DFT results

| compound | system | functional | remark | oxygen-17 quadrupolar coupling C_Q [MHz] | EFG tensor asymmetry |
|---|---|---|---|---|---|
| a-InGaZnO4 (cooling rate 270 K/ps) | O atom (bonded to 1 In and 3 Zn; 3.17 Å from the defect) at an O vacancy holding one H (charge +1; as H on metal; the missing O was bonded to 2 In and 1 Ga; nearest metals Ga at 1.9 Å, In at 2.3 Å, In at 2.6 Å, Zn at 2.8 Å and In at 3.1 Å) | r2SCAN | such values missed their lab check; a learned potential made the glass; the sign means little, as η is near 1 | -2.51 | 0.90 |